- Ni2ZnGe (Fm-3m), at 3 GPa: PBE+SOC N(E) within ~0.2 eV of EF 0.458 states/eV per atom, ⟨vF⟩ 6.569 10⁵ m/s